At the HSE03 level, a nanosheet of BiSbSeTe₂ (remark: doubtful) shows an ionization energy of 5.45 eV. According to DFT (PBEsol), monoclinic InAlGa₂S₆ in No. 8 (+0.75% uniaxial strain along [010]) has a volume of 20.0 Å³ per atom.